First-principles data

## MoO3 (Cmcm), (010) surface, ending in 2 O over Mo
r²SCAN results
outward displacement of the outermost O atoms relative to the slab centre: 0.06 Å

## β-TaON (P21/c), Ni on Ta's site
HSE06 results
remark: further charges may be stable
(3+/2+) level relative to the valence band maximum: 0.56 eV
(3+/2+) level's depth below the conduction band minimum: 2.59 eV
(2+/+) level relative to the valence band maximum: 1.31 eV
(2+/+) level's depth below the conduction band minimum: 1.84 eV
(+/2-) level relative to the valence band maximum: 1.55 eV
(+/2-) level's depth below the conduction band minimum: 1.60 eV

## monoclinic InCuAgF$_{6}$ (C2/c), (110) face, CuF$_{2}$ (out of CuInF$_{3}$) termination above F, InF (out of CuInF$_{3}$) and Ag$_{2}$F$_{4}$
r²SCAN results
magnetization integrated within the sphere around each topmost Cu atom: 0.64 μB

## trigonal BaGe$_{4}$O$_{9}$ (barium tetragermanate) (P321), native Ge interstitial
HSE06 results
remark: further charges may be stable; The perfect crystal gains by a distortion that a defect or a carrier set off in another calculation, so it is probably unstable at 0 K, and these numbers are for the undistorted form
(4+/2+) level relative to the valence band maximum: 2.23 eV
(4+/2+) level's depth below the conduction band minimum: 3.03 eV
(2+/0) level relative to the valence band maximum: 4.16 eV
(2+/0) level's depth below the conduction band minimum: 1.09 eV

## monoclinic Cu$_{3}$AgF$_{9}$ (P2$_{1}$/m), (001) face, F termination above Cu$_{2}$F
r²SCAN results
work function: 7.48 eV

## monoclinic Sb$_{2}$Se$_{3}$ (antimony selenide) (P2$_{1}$/c), (021) face, 2 Se termination above Sb, from the bulk band edges
r2SCAN+rVV10 results
conduction band minimum below the vacuum level: 4.74 eV
measured: Sb2Se3 (Pnma): electron affinity 4.15 eV

## triclinic WO3 (P-1), interstitial H, in the growth that favours it most
r2SCAN with HSE06 band edges results
ΔH$_{f}$ (E$_{F}$ = E$_{VBM}$ + E$_{g}$/2): -0.98 eV

## rhombohedral BaSiO$_{3}$ (barium metasilicate) (R$\bar{3}$m), vacant Si site, site 6c at 0 0 0.38
r2SCAN with HSE06 band edges results
ZPL position for electron capture by a center of charge -3: 3.64 eV
Franck–Condon shift for electron capture at charge -3: 0.96 eV
average phonon energy for electron capture in charge state -3: 61 meV
Huang–Rhys factor S (lower bound, electron capture, q = -3): 15.7
classical ΔE$_{b}$ for nonradiative electron capture at charge -3: 1.88 eV
emission maximum assuming radiative electron capture by a center of charge -3: 2.68 eV

## hexagonal GaS (gallium(II) sulfide) (P$\bar{6}$m2), vacant Ga site, site 2h at 1/3 2/3 0.42, in the growth that favours it most
r2SCAN+rVV10 with HSE06 band edges results
remark: further charges may be stable
energy of formation for net charge +1 with the electron chemical potential at the VBM: 3.27 eV
energy of formation for net charge 0 with the electron chemical potential at the VBM: 2.99 eV
energy of formation for net charge -1 with the electron chemical potential at the VBM: 3.10 eV

## 2H-VS2 (P63/mmc)
r2SCAN+rVV10 results
ΔE$_{f}$: -1.01 eV atom⁻¹

## K2GeAs2 (Ibam), interstitial As, in the growth that favours it most
r2SCAN+rVV10 with HSE06 band edges results
ΔH$_{f}$ (E$_{F}$ = E$_{VBM}$ + E$_{g}$/2): 1.05 eV

## Cu2MgSiS4 (Pmn21), P on Si's site
r2SCAN with HSE06 band edges results
(+/0) level relative to the valence band maximum: 1.70 eV
(+/0) level's depth below the conduction band minimum: 1.36 eV
(0/-) level relative to the valence band maximum: 1.74 eV
(0/-) level's depth below the conduction band minimum: 1.33 eV
(-/2-) level relative to the valence band maximum: 2.98 eV
(-/2-) level's depth below the conduction band minimum: 0.09 eV